Q: What does r2SCAN on r2SCAN+rVV10 geometries give for a surface Y atom (bonded to 5 O, and to Br of the adsorbate; 0.9 Å below the adsorbate-free surface's top heavy atom; one of 3 alike) beside reacted HBr (split into Br (on Y) and H (on O)) on Y2O3(111) (bixbyite, clean surface) (coverage 0.52 per nm²) (remark: other products may be lower)?
A: The atoms-in-molecules (AIM) charge on Y in the ground state is 2.20 e, the net Bader charge of the core-ionized yttrium atom, core-hole charge included is 2.50 e and the range of initial-state Y 3d5/2 core-level shifts among like atoms (max − min) is 0.16 eV.